## zinc-blende beryllium telluride
DD-r2SCANH results
computed max. energy gap near E_F: 3.130 eV
computed electronic gap between occupied and empty levels: 3.130 eV
measured: band gap 2.8 eV (indirect)

## BaPdSbO₆ (P312, no. 149), neutral interstitial H atom (Hᵢ), 27-atom cell, from the pure elements
hybrid DFT (HSE06) results
remark: doubtful: it includes the strain energy of another functional's geometry
E_f: -2.93 eV

## ThPtIn (P-62m, no. 189), (10-10) surface plane, 19.5 Å film
DFT (r2SCAN) results
DOS within ~0.2 eV of E_F: 0.584 states/eV per atom

## Rb₄Ag₂As₂SeS₇ (P1, no. 1), far pair
r2SCAN+D3(BJ) results
defect–defect interaction energy (negative if attractive): -0.007 eV

## PdGa₄Al (I4/mcm, no. 140), neutral antisite Ga on the Al sublattice (Ga_Al), 24-atom cell
hybrid DFT (HSE06) results
remark: doubtful
DOS within ~0.4 eV of E_F: 0.218 states/eV per atom

## Ti₄VGa₅ (P4/mmm, no. 123)
SevenNet-0 (machine-learned potential) results
incompressibility: 135 GPa

## PtAg₅ (P-6m2, no. 187), Au on the Ag site (Au_Ag) (site 2 of 3), 1 in 20
DFT-PBEsol results
remark: doubtful
DOS within ~0.4 eV of E_F: 0.356 states/eV per atom

## Fe₂CoPtNi₈ (P2/m, no. 10), Zn on the Fe site (Zn_Fe), 1 in 4
DFT (r2SCAN) results
DOS within ~0.4 eV of E_F: 0.836 states/eV per atom
spin polarisation near the Fermi level: -61.13 %
net spin magnetisation per cell: 23.74 μ_B
maximum spin magnetic moment on a single atom: 3.065 μ_B

## ZnSn4 (Ccce)
DFT (r2SCAN) results
lattice constant a: 6.422 Å
length of lattice vector b: 12.01 Å
c-axis length: 6.569 Å
D_calc: 7.084 g/cm³
average nearest-neighbor distance ⟨d_NN⟩: 2.881 Å
shortest interatomic distance: 2.881 Å

## Zn₂ZrTi₂SnO₁₀ (Cm, no. 8)
hybrid DFT (HSE06) results
remark: doubtful
directional harmonic mean hole mass ⟨1/m_h*⟩⁻¹: 3.048 m_0

## ordered Ta₀.₅Nb₀.₅W (P4/mmm, no. 123)
DFT (r2SCAN) results
DOS within ~0.4 eV of E_F: 0.741 states/eV per atom

## Sc₄IrAl₃ (Pmmm, no. 47)
vdW-DF results
DOS within ~0.4 eV of E_F: 0.443 states/eV per atom

## InSnGaF₆ (P3, no. 143), Pb on the In site (Pb_In), 25% Pb
hybrid DFT (HSE06) results
computed max. energy gap near E_F: 3.533 eV
computed electronic gap between occupied and empty levels: 0.000 eV

## MgCd₇Ga (Fmm2, no. 42)
WC results
remark: doubtful: it includes the strain energy of another functional's geometry
enthalpy of formation: -0.01 eV atom⁻¹

## SnGe2Si5 (Pmm2), neutral Ge vacancy (site 2 of 2), 32-atom cell, from the pure elements
AM05 results
remark: doubtful: it includes the strain energy of another functional's geometry
E_f: 2.69 eV

## Ba5CaMg4 (P4/mmm), (101) surface, 4.2 Å film
DFT-PBEsol results
surface formation energy: 0.55 J/m²